DFT results

Crystal, Space group, Case, Functional, Result
YGa, "Cmcm, #63", -, HSE03, lowest zone-center optical phonon frequency (negative if imaginary) 96.95 cm^-1
Nb₂Ge, "P4/nmm, #129", -, rev-vdW-DF2, N(E) within ~0.2 eV of E_F 0.558 states/eV per atom
Al₃GaSnSb₂Te, "Cm, #8", -, DFT-HSE06, theoretical electronic band gap 1.3 eV
CaCd₂Zn₂Te₅, "R3m, #160", -1.5% strain applied along the [0001] axis, r2SCAN+rVV10, "elastic strain energy 1.400 meV atom⁻¹; uniaxial stress (+ tensile, − compressive) -0.884 GPa"